compound	method	remark	reaction enthalpy at 298 K [kJ/mol]	reaction entropy at 298 K and 1 bar [J/(mol K)]
gas-phase reaction InH2(OMe) → InH3 + HCHO	PBE0-D3(BJ)	not checked against measurements	128.3	130